At the optB88-vdW level, VAu3 in #221 shows a volume of 17.5 Å³/atom.
According to PET-OMat-S (machine-learned potential), ThTeF2 in Pmmn (-0.8% uniaxial strain along [001]) has a volume of 19.7 Å³/atom.
According to PET-OMAD-S (machine-learned potential), Nb6PtAg in Pm-3 has a volume of 17.1 Å³/atom.
According to PET-OMat-S (machine-learned potential), Nb5Hf in #12 (-0.5% uniaxial strain along [100]) has a volume of 18.9 Å³/atom.